Q: What does DFT-PBEsol give for the Ni₂Cu(001) surface (C2/c, monoclinic) (6.1 Å thick film)?
A: The work function is 5.19 eV.

Q: What does sX-LDA give for the Cd₂HgS₂Te(100) surface (I-4m2, tetragonal) (8.6 Å thick film)?
A: The theoretical band gap is 1.30 eV.

Task: estimate the TM result for the TiCrIrZn(110) surface (F-43m, cubic) (10.7 Å thick film) (remark: doubtful: it includes the strain energy of another functional's geometry).
Answer: surface energy 2.76 J/m²

Q: What does evGW0@r2SCAN give for Mg₂AsP₇ (P1, triclinic)?
A: The theoretical band gap is 1.22 eV.